We ran spin-polarised G0W0 from HSE06 (with PBEsol+U's spin-orbit coupling added) on LaCuO3 in R-3c and found that its energy separation between spin-up and spin-down conduction band minima from one-shot GW on HSE06 with spin-orbit interaction is 0.00 eV, its HSE06+G0W0 band gap with spin-orbit coupling is 2.31 eV and its HSE06+G0W0+SOC energy of the lowest empty d level relative to the conduction band minimum is 0.00 eV. We ran spin-polarised G0W0 from HSE06 (with r²SCAN+U's spin-orbit coupling added) on Na4NbO5 in P-1, No. 2 (start: HSE06) and found that its energy separation between spin-up and spin-down conduction band minima from one-shot GW on HSE06 with spin-orbit interaction is 3.48 eV and its HSE06+G0W0+SOC energy of the lowest empty d level relative to the conduction band minimum is 3.50 eV. When Cu2ZnMnIn2O6 in Pm is calculated with spin-polarised G0W0 from HSE06 (with r²SCAN+U's spin-orbit coupling added), the energy separation between spin-up and spin-down conduction band minima from one-shot GW on HSE06 with spin-orbit interaction is 0.00 eV, the HSE06+G0W0 band gap with spin-orbit coupling is 1.76 eV and the HSE06+G0W0+SOC energy of the lowest empty d level relative to the conduction band minimum is 4.38 eV.